We ran r2SCAN on a neutral Ta-on-Mo antisite (Ta_Mo) in TaMoN2 (space group P63/mmc) (32-atom host supercell) and found that its mean outward shift of the defect site's first shell of neighbours is -0.003 Å and its largest shift of a host atom is 0.018 Å.